{"formula": "rhombohedral Cd2HgMgTe4", "sg": "R3m, no. 160", "xc": "PBEsol", "hole effective mass (harmonic mean over directions) [mₑ]": 0.103}
{"formula": "cubic AuCr3", "sg": "Pm-3n, no. 223", "xc": "PET-OMat-S (machine-learned potential)", "frequency of the lowest Γ-point optical mode (negative values denote imaginary frequencies) [1/cm]": 66.39}
{"formula": "rhombohedral Al2Zn3S5Se", "sg": "R3, no. 146", "xc": "PBEsol", "E_form [eV atom⁻¹]": -0.9}
{"formula": "trigonal MoY2Ca3O9", "sg": "P-3m1, no. 164", "xc": "PET-OMat-S (machine-learned potential)", "volume per atom [Å3/atom]": 15}
{"formula": "rhombohedral Ni2ZrSrSb2", "sg": "R3m, no. 160", "xc": "SevenNet-0 (machine-learned potential)", "bulk elastic modulus [GPa]": 64}
{"formula": "tetragonal Zn2Co2La", "sg": "I4/mmm, no. 139", "xc": "HSE06", "computed bandgap [eV]": 0.0}
{"formula": "Pt3CuAl4", "sg": "Pmmm", "xc": "MS2", "remark": "doubtful: it includes the strain energy of another functional's geometry", "E_form [eV atom⁻¹]": -0.8}
{"formula": "CO2 phase III", "xc": "HISS", "effective mass of electrons [mₑ]": 0.71}
{"formula": "EuAgGa3", "sg": "I4mm", "xc": "PBEsol", "remark": "not the ground state", "N(E) within ~0.2 eV of EF [states/eV per atom]": 1.354, "spin polarisation in the vicinity of the Fermi level [%]": 75.27, "largest local spin magnetic moment μ_spin [μ_B]": 6.511}
{"formula": "CaS2", "sg": "Pna21", "xc": "rev-vdW-DF2", "E_form [eV atom⁻¹]": -1.5}
{"formula": "rhombohedral RbBrCl2", "sg": "R-3m, no. 166", "case": "(0001) in-plane biaxial strain of -1%", "xc": "r²SCAN", "remark": "doubtful", "hole effective mass (harmonic mean over directions) [mₑ]": 1.924}
{"formula": "orthorhombic Bi6CaSr", "sg": "Amm2, no. 38", "xc": "MACE-MPA-0 (machine-learned potential)", "volume per atom [Å3/atom]": 32}
{"formula": "VMoNi8", "sg": "P4/m", "case": "-0.8% uniaxial strain along [100]", "xc": "vdW-DF-C09", "N(E) within ~0.2 eV of EF [states/eV per atom]": 1.189}
{"formula": "triclinic C14N2H6SeS", "sg": "P1, no. 1", "xc": "ωB97X", "computed bandgap [eV]": 6.7}
{"formula": "tetragonal Ga4FeSc2Ge2", "sg": "I4/mmm, no. 139", "xc": "PBEsol", "bulk elastic modulus [GPa]": 99}
{"formula": "orthorhombic AlAgO2", "case": "(001) in-plane biaxial strain of +1%", "xc": "HSE06", "computed bandgap [eV]": 2.4, "measured": "unstrained AlAgO2 (orthorhombic β, Pna21): band gap 2.95 eV"}